According to M06-SX, Ag3PSe4 (I-42m) has a strong-absorption onset (α = 10 μm⁻¹) of 2.388 eV, a reflectance R at λ = 589 nm of 27.33 %, a n at 589 nm of 3.167, an absorption index k at 589 nm of 0.262, a n at 193 nm of 2.195 and an absorption index k at 193 nm of 1.230.
According to r2SCAN, SrCuCl4 (I4/mcm) has a strong-absorption onset (α = 10 μm⁻¹) of 3.295 eV, a reflectance R at λ = 589 nm of 11.45 %, a n at 589 nm of 1.971, an absorption index k at 589 nm of 0.276, a n at 193 nm of 2.261 and an absorption index k at 193 nm of 0.179.
According to SCAN, LiRhSe2 (P-3m1) has a strong-absorption onset (α = 10 μm⁻¹) of 1.244 eV, a reflectance R at λ = 589 nm of 45.60 %, an absorption index k at 589 nm of 2.084 and a n at 193 nm of 2.179.
At the r2SCAN level, B2CS (I-42d) shows a strong-absorption onset (α = 10 μm⁻¹) of 4.330 eV, a reflectance R at λ = 589 nm of 22.97 %, a n at 589 nm of 2.841, an absorption index k at 589 nm of 0.001, a n at 193 nm of 4.334 and an absorption index k at 193 nm of 1.623.